- zinc-blende indium monoarsenide, Ca on the In site (CaIn), on 1 of 16 sublattice sites: WC computed highest occupied to lowest unoccupied eigenvalue gap 0.000 eV
- TiNbWAl in No. 216, (110) surface plane, thickness t = 11.2 Å: GGA-PBEsol surface energy per unit area 2.4 J m⁻²